Sn3TiS6Se2 [C2, monoclinic], (100) in-plane biaxial strain of -1.6%; DFT (r2SCAN); calculated electronic band gap 0.45 eV
Pt3Ti2ZrSi3 [P3m1, trigonal], (0001) in-plane biaxial strain of +2%; DFT (r2SCAN); calculated electronic band gap 1.06 eV
C10H10Br2N2Pd [C2/m, monoclinic], (100) in-plane biaxial strain of -1%; r²SCAN+rVV10; calculated electronic band gap 2.26 eV
Cu3Au-type Pt3V; LDA (VWN); calculated electronic band gap 0.00 eV
ZrSiS4 [I41/a, tetragonal]; r²SCAN0; calculated electronic band gap 2.39 eV
LaFeO3 [Pnma]; DFT (PBEsol); calculated electronic band gap 0.00 eV
Si3Ge5 [R3m], +3% biaxial strain in the (0001) plane, other dimensions held; GFN1-xTB (tight binding); calculated electronic band gap 0.23 eV
ZnHgSe2 [P63mc, hexagonal]; hybrid DFT (HSE06); calculated electronic band gap 0.47 eV
NbSiC2 [P63mc, hexagonal]; DFT (r2SCAN); calculated electronic band gap 0.00 eV
beta-zinc pyrovanadate, [010]–[100] shear strain: +5.4%; hybrid DFT (HSE06); calculated electronic band gap 3.93 eV
Ga8Ni3CoSc4 [Cm, monoclinic]; r²SCAN+rVV10; calculated electronic band gap 0.00 eV
Al5CoRu5Ti [I-4m2, tetragonal]; hybrid DFT (HSE06); calculated electronic band gap 0.00 eV